Simulation summary

ScZr5Zn4 (P4/mmm) was studied in r2SCAN, where its formation energy equals -0.23 eV/atom.

Within r2SCAN, FeNi<sub>4</sub>Cu (Pmmm) is found to have a formation energy of 0.00 eV/atom.

Li<sub>4</sub>Ni<sub>3</sub>Cr<sub>3</sub>Te<sub>2</sub>O<sub>16</sub> (Cm) was studied in r²SCAN+U, where its formation energy equals -1.80 eV/atom.

Within r2SCAN, MgPd<sub>6</sub>Au<sub>2</sub> (C2/m) is found to have a formation energy of -0.28 eV/atom.

Within r²SCAN+rVV10, Rb12PaO7 (R-3) is found to have a formation energy of -1.55 eV/atom.

Within r²SCAN+U, NaCu<sub>2</sub>CmF<sub>8</sub> (I422) is found to have a formation energy of -2.88 eV/atom.

Within r²SCAN+rVV10, C13H13BrF3NO5 (P-1) is found to have a formation energy of -0.53 eV/atom.

Ba<sub>2</sub>Ga<sub>5</sub>Al<sub>3</sub> (Ibam) was studied in r2SCAN, where its formation energy equals -0.44 eV/atom.

Within r2SCAN, PmSmY<sub>2</sub>N<sub>4</sub> (P2/m) is found to have a formation energy of -1.82 eV/atom.

BaAu<sub>4</sub>In<sub>2</sub>Ga (R-3m) was studied in r2SCAN, where its formation energy equals -0.41 eV/atom.

C<sub>12</sub>H<sub>9</sub>Cl<sub>2</sub>CuN<sub>3</sub>S (Cc) was studied in r²SCAN+rVV10, where its formation energy equals -0.07 eV/atom.

Within r²SCAN+U, CsCe(CO<sub>3</sub>)<sub>2</sub> (C2/c) is found to have a formation energy of -2.39 eV/atom.

Within r²SCAN+rVV10, LiSiTe<sub>2</sub> (P-1) is found to have a formation energy of -0.52 eV/atom.

LaNi3Pt2 (P6/mmm) was studied in r2SCAN, where its formation energy equals -0.51 eV/atom.

HfFeAs (Pnma) was studied in r2SCAN, where its formation energy equals -0.66 eV/atom.

Ag<sub>3</sub>SF (C2/m) was studied in r2SCAN, where its formation energy equals -0.55 eV/atom.

C<sub>11</sub>H<sub>13</sub>CuNO<sub>6</sub> (P2<sub>1</sub>) was studied in r²SCAN+rVV10, where its formation energy equals -0.45 eV/atom.

Within r²SCAN+U, CeTaV<sub>2</sub>O<sub>6</sub> (R3) is found to have a formation energy of -2.95 eV/atom.

Within r2SCAN, MnRh<sub>2</sub>Cu (P4/mmm) is found to have a formation energy of -0.15 eV/atom.

GdCrOS<sub>2</sub> (C2/m) was studied in r2SCAN, where its formation energy equals -2.23 eV/atom.

Within r2SCAN, LaCu4Zn2 (I4/mmm) is found to have a formation energy of -0.20 eV/atom.

Within r2SCAN, alluaudite-type KCu<sub>4</sub>(AsO<sub>4</sub>)<sub>3</sub> is found to have a formation energy of -1.21 eV/atom.

Hf4FeCo2 (R-3m) was studied in r2SCAN, where its formation energy equals -0.15 eV/atom.

Within r2SCAN, CeThS4 (P4/mmm) is found to have a formation energy of -2.17 eV/atom.

KMnPuBr<sub>6</sub> (P-31c) was studied in r²SCAN+U, where its formation energy equals -1.75 eV/atom.

Pt6ZnBi (P4/mmm) was studied in r2SCAN, where its formation energy equals -0.23 eV/atom.

Within r2SCAN, Pd<sub>2</sub>AgAu<sub>3</sub> (P4/mmm) is found to have a formation energy of -0.10 eV/atom.

Within r2SCAN, Pd<sub>2</sub>Cu<sub>3</sub> (C2/m) is found to have a formation energy of -0.10 eV/atom.

LaScPd<sub>4</sub> (Cmcm) was studied in r2SCAN, where its formation energy equals -0.83 eV/atom.

Na<sub>3</sub>LiPu<sub>2</sub>O<sub>6</sub> (C2/m) was studied in r2SCAN, where its formation energy equals -2.61 eV/atom.

YMg<sub>2</sub>Al<sub>6</sub> (P6/mmm) was studied in r2SCAN, where its formation energy equals -0.13 eV/atom.

Within r²SCAN+rVV10, MnNbTe<sub>5</sub> (P2<sub>1</sub>/m) is found to have a formation energy of -0.42 eV/atom.